Within DFT (LDA), the Sr-Co-Cu compound Sr2CoCu in R3m is found to have a formation enthalpy of 0.11 eV atom⁻¹.

Within DFT (r2SCAN), Zr6In3CAs2 in Cm is found to have a formation enthalpy of -0.76 eV atom⁻¹.

Within SCAN+rVV10, Cs3Li3As2 in R-3m is found to have a hole effective mass (harmonic mean over directions) of 1.927 m_e.

the lanthanum yttrium tin selenide LaYSnSe in R3m was studied in DFT-PBEsol, where its direction-averaged ρλ equals 34.80 10⁻¹⁶ Ω m², its bulk resistivity × MFP, basal plane equals 29.72 10⁻¹⁶ Ω m², its product of resistivity and electron mean free path along the c direction equals 52.83 10⁻¹⁶ Ω m², its νH equals 0.329, its longitudinal acoustic velocity (polycrystalline average) equals 3.889 km s⁻¹ and its aggregate shear-wave velocity VS equals 1.962 km s⁻¹.